First-principles data

compound  case  functional  remark  initial-state ΔBE(O 1s) vs. the O mean in the defect-free film [eV]
a-InGaZnO₄ (low density, 5.24 g/cc)  O atom (neighbours Ga at 1.88 Å (which has 4 O), Zn at 2.01 Å (4 O), Zn at 2.02 Å (4 O), Zn at 2.14 Å (4 O)), pristine, quenched model 8  r2SCAN  not checked against measurements; a learned potential made the glass  0.24